DFT results

(1 0 0) tetragonal WRh3 surface (I4/mmm, No. 139), 9.5 Å film
functional: HSE06 hybrid DFT
calculated band gap: 0.00 eV

monoclinic Sn4S4Se3Te (Pm, No. 6), neutral vacancy on the S sublattice (site 4 of 4), 24-atom cell
functional: r2SCAN+D3(BJ)
density of states within about 0.4 eV of the Fermi level: 0.089 states/eV per atom

(1 1 0) cubic Cs2BiF6 surface (Fm-3m, No. 225), 9.9 Å film
functional: r2SCAN+SOC
remark: doubtful: it includes the strain energy of another functional's geometry
surface energy: 0.08 J/m²

monoclinic Ba4Ca3MgGe4 (Pm, No. 6)
functional: GGA-PBEsol
formation energy: -0.59 eV per atom

rhombohedral Sc8C3Se3O (R-3m, No. 166)
functional: BEEF-vdW
density of states within about 0.4 eV of the Fermi level: 0.401 states/eV per atom

(1 0 0) tetragonal Sc4AsTe3 surface (I4/mmm, No. 139), 11.4 Å film
functional: GGA-PBEsol
density of states within about 0.2 eV of the Fermi level: 0.704 states/eV per atom

(1 1 0) orthorhombic MnFe3PtPd surface (Pmm2, No. 25), 8.5 Å film
functional: HSE06 hybrid DFT
magnetic moment: 2.42 μB per atom

tetragonal MnSn4Te4Se (I4, No. 79)
functional: GGA-PBEsol
magnetic moment: 0.50 μB per atom

PdNiCu4, (110) thin film, about 9 Å thick
functional: GGA-PBEsol
work function: 4.92 eV

BaCrO4 (Pnma), V substituting for Cr, 1 in 8
functional: HSE06 hybrid DFT
substitution energy: -0.88 eV

(1 0 0) tetragonal BaHgAsF surface (P4/nmm, No. 129), 4.4 Å film
functional: r2SCAN meta-GGA
ionization energy: 3.90 eV

trigonal Co5Pt3Ni6 (P3m1, No. 156), Zn replacing Ni (site 1 of 6), 5.56% Zn
functional: GGA-PBEsol
density of states within about 0.4 eV of the Fermi level: 1.188 states/eV per atom
spin polarisation near the Fermi level: -61.26 %
net spin moment of the cell: 38.66 μB
largest spin moment on one atom: 1.853 μB

Ru2Pt5AgAl7 (Cm)
functional: r2SCAN meta-GGA
density of states within about 0.4 eV of the Fermi level: 0.502 states/eV per atom

1T-NbSe2 (P-3m1), Ni substituting for Nb, 11.1% Ni
functional: PBEsol+DMFT
largest lasting moment of a d shell in the paramagnet: 0.205 μB
largest instantaneous moment of a d shell: 1.713 μB

(0 1 0) orthorhombic Cr2O3 surface (Immm, No. 71), 3.9 Å film
functional: SOGGA
remark: not the ground state
ionization energy: 3.89 eV

(1 1 0) tetragonal Co3Zn surface (P4/mmm, No. 123), 7.1 Å film
functional: GGA-PBEsol
work function: 4.75 eV